First-principles data

| Crystal | Space group | Theory | Remark | ΔE_mix vs. P2/m Pb₈Se₃Te₅ and P2/m Pb₈Se₃S₅ [meV/atom] |
|---|---|---|---|---|
| Pb₈Se₃Te₂S₃ | P2/m | WC | doubtful: it includes the strain energy of another functional's geometry | 33.66 |